Simulation summary

Ga2AgMgCa (No. 119) | r2SCAN meta-GGA | Mg quadrupolar coupling magnitude: 3.00 MHz | highest ν_NQR(Mg): 0.899 MHz | electric field gradient (EFG) V_zz at silver nuclei: -4.16 ×10²¹ V/m² | electric field gradient asymmetry η at the silver nucleus: 0.00 | electric field gradient (EFG) V_zz at gallium nuclei: -4.37 ×10²¹ V/m² | electric field gradient asymmetry η at the gallium nucleus: 0.54
AlV6Sb (No. 38) | r2SCAN meta-GGA | ρλ along the worst axis: 41.1 ×10⁻¹⁶ Ω m² | current spin polarisation P: 30 %